Calculated properties

## Al solute at the Σ5(310)[001] STGB in bcc Mo, replacing the least crowded molybdenum atom, one solute atom for every 0.78 nm²
DFT (r2SCAN) results
remark: this method missed its lab check
segregation energy ΔE_seg from a bulk Mo substitutional site (negative if bound): 0.04 eV

## Si at the coincidence interface of Mo(110) with TiN(001), substituting for Mo 1.4 Å from the interface plane, one solute atom per 0.84 nm², matched at 12:10 surface cells, rotated by 26.2°, TiN strained by -1.9% and -4.1%
DFT (r2SCAN) results
remark: not checked against measurements; an idealized interface, with no sites tried inside the TiN
segregation energy ΔE_seg from a bulk Mo substitutional site (negative if bound): -0.13 eV